With MS1, we obtain for a neutral Se vacancy (next to 2 Al and 1 Ga) in AlGaSSe2 (space group Cc) (30-atom cell, chemical potentials of the pure elements) (remark: doubtful: it includes the strain energy of another functional's geometry) a formation enthalpy of 3.25 eV.

With GGA-PBEsol, we obtain for a neutral Ta vacancy in CoIrTa4 (space group P4/mcc) (24-atom cell, chemical potentials of the pure elements) a formation enthalpy of 3.68 eV.

Calculations on neutral antisite Sn on the Si sublattice (4-fold site) in GeN8Si2Sn3 (space group R3m) (28-atom cell, chemical potentials of the pure elements) with optPBE-vdW yield a formation enthalpy of 2.01 eV.

With LDA, we obtain for a neutral At vacancy in AtBrGe (space group P3m1) (27-atom cell, chemical potentials of the pure elements) (remark: doubtful) a formation enthalpy of 2.28 eV.

With vdW-DF3-opt1, we obtain for a neutral Cu interstitial in Pb4S5Sn (space group C2/m) (30-atom cell, chemical potentials of the pure elements) (remark: doubtful: it includes the strain energy of another functional's geometry) a formation enthalpy of 1.41 eV.

Calculations on a neutral Li vacancy in CsLiTlBi (space group R3m) (32-atom cell, from the pure elements) with GGA-PBEsol yield a formation enthalpy of 1.08 eV.

Calculations on a neutral Pt vacancy (site 2 of 2) in Pt3Se10Zr2 (space group P-3m1) (45-atom cell, chemical potentials of the pure elements) with vdW-DF2 (remark: doubtful: it includes the strain energy of another functional's geometry) yield a formation enthalpy of 2.69 eV.

Calculations on a neutral La vacancy in Ag2In3La3Rh (space group P31m) (27-atom cell, chemical potentials of the pure elements) with SevenNet-0 (machine-learned potential) yield a formation enthalpy of 2.13 eV.

With GGA-PBEsol, we obtain for a neutral Zn vacancy in FeZn2Al6 (space group P-62m) (27-atom cell, from the pure elements) a formation enthalpy of 1.12 eV.

With SevenNet-0 (machine-learned potential), we obtain for neutral antisite Y on the La sublattice (site 2 of 3) in La3O6Y (space group P-6m2) (30-atom cell, chemical potentials of the pure elements) a formation enthalpy of 0.10 eV.

With r²SCAN, we obtain for a neutral Ar interstitial in Rh5Sr2Zn5 (space group Pmmm) (24-atom cell, chemical potentials of the pure elements) a formation enthalpy of 4.39 eV.

Calculations on a neutral Cs interstitial in Cs2NaVI6 (space group P-3m1) (30-atom cell, from the pure elements) with r²SCAN (remark: doubtful: the cells may be in different spin or electronic states, so their differences needn't come from the stated change) yield a formation enthalpy of -2.27 eV.

With LAK, we obtain for a neutral O interstitial in SbTeY2 (space group R-3m) (28-atom cell, chemical potentials of the pure elements) (remark: doubtful: it includes the strain energy of another functional's geometry) a formation enthalpy of -3.97 eV.

With MACE-MPA-0 (machine-learned potential), we obtain for a neutral La-on-Rh antisite in LaRhSiN (space group P4/nmm) (32-atom cell, from the pure elements) a formation enthalpy of 4.75 eV.

Calculations on neutral antisite Ba on the Tl sublattice (site 2 of 2) in BaI6SrTl2 (space group R3) (30-atom cell, chemical potentials of the pure elements) with PBEsol+D3(BJ) (remark: doubtful: it includes the strain energy of another functional's geometry) yield a formation enthalpy of -1.50 eV.

With r²SCAN, we obtain for a neutral Fe vacancy in Mn2FeTaO6 (space group R3) (40-atom cell, from the pure elements) a formation enthalpy of 2.37 eV.

Calculations on a neutral F interstitial in rhombohedral lithium niobate (space group R3c) (40-atom cell, chemical potentials of the pure elements) with SevenNet-0 (machine-learned potential) yield a formation enthalpy of 0.35 eV.

With HSE, we obtain for a neutral Hf vacancy in Co6Hf2ZrSi6 (space group C2/m) (30-atom cell, from the pure elements) (remark: doubtful: it includes the strain energy of another functional's geometry) a formation enthalpy of 4.39 eV.

With PET-OMat-S (machine-learned potential), we obtain for a neutral Cu interstitial in ordered Sn0.25Si0.75 (space group Cm) (supercell of 40 atoms, under tin-rich conditions) a formation enthalpy of 1.01 eV.

Calculations on a neutral Ti vacancy in TiV3 (space group Fm-3m) (supercell of 32 atoms, under vanadium-rich conditions) with HSE (remark: doubtful: it includes the strain energy of another functional's geometry) yield a formation enthalpy of 1.59 eV.

Calculations on a neutral O interstitial in BaCuGa3 (space group I4mm) (25-atom cell, chemical potentials of the pure elements) with MACE-MPA-0 (machine-learned potential) yield a formation enthalpy of -2.77 eV.

Calculations on a neutral Mg vacancy in CMg2Sc6 (space group Fm-3m) (36-atom cell, chemical potentials of the pure elements) with PET-OMat-S (machine-learned potential) yield a formation enthalpy of 2.02 eV.

Calculations on a neutral S vacancy in plutonium(III) oxysulfide (space group P-3m1) (30-atom cell, chemical potentials of the pure elements) with GGA-PBEsol yield a formation enthalpy of 4.05 eV.

Calculations on a neutral Li interstitial in Ga5InP6 (space group Pm) (24-atom cell, chemical potentials of the pure elements) with r²SCAN yield a formation enthalpy of 0.74 eV.